Computed values

Task: estimate the DFT-HSE06 result for HgZnBeCdTe$_4$ (I$\bar{4}$, tetragonal).
Answer: theoretical band gap 1.75 eV

Task: estimate the DFT-r2SCAN result for a neutral Sn vacancy (site 3 of 3) in Sn5STe4 (C2/m) (30-atom cell).
Answer: average outward relaxation of the first-neighbor shell around the defect -0.014 angstrom and maximum host-atom displacement Δr$_{max}$ 0.355 angstrom

Q: What does DFT-r2SCAN give for Be2SnSiP4 (I-4)?
A: The CBM effective mass is 0.33 m0.

Q: What does MACE-MPA-0 (machine-learned potential) give for Co$_3$Rh (P6$_3$/mmc, hexagonal)?
A: The formation enthalpy is 0.02 eV per atom.

Task: estimate the PBEsol+D3(BJ) result for Zn substituting for Li in BaLiSb (P6$_3$/mmc, hexagonal) (substituted fraction x = 1/8) (remark: doubtful: it includes the strain energy of another functional's geometry).
Answer: substitution energy E$_{sub}$ 1.16 eV

Q: What does rev-vdW-DF2 give for a neutral Te-on-Ti antisite in TiMoS2Te2 (P-6m2) (24-atom cell)?
A: The DOS within ~0.4 eV of E$_F$ is 0.503 states/eV per atom, the net spin magnetization integrated over the cell is 0.003 Bohr magnetons and the maximum site-projected spin moment is 0.001 Bohr magnetons.

Task: estimate the DFT-HSE06 result for the (11$\bar{2}$0) facet of TlBaSb (P6$_3$mc, hexagonal) (film 9.7 angstroms in thickness).
Answer: electron affinity χ 2.46 eV

Q: What does DFT-r2SCAN give for Ir$_4$In$_3$YO$_{14}$ (R$\bar{3}$m, rhombohedral) (remark: doubtful)?
A: The atomic volume is 11.5 Å^3/atom.

Task: estimate the DFT-HSE06 result for Se substituting for Te (site 2 of 3) in Sc$_3$SiTe$_2$ (C2/m, monoclinic) (substituted fraction x = 1/12).
Answer: DOS within ~0.4 eV of E$_F$ 0.325 states/eV per atom

Task: estimate the DFT-PBEsol result for Y5Ir2O12 (C2/m).
Answer: atomic volume 13.0 Å^3/atom

Q: What does DFT (LDA) give for the (11$\bar{2}$0) facet of GaZnAg (P3m1, trigonal) (film 5.8 angstroms in thickness)?
A: The WF is 4.37 eV.

Q: What does SG4 give for the (010) surface of Zn2SeTe (Cm) (4.1 Å film)?
A: The electron affinity χ is 3.02 eV.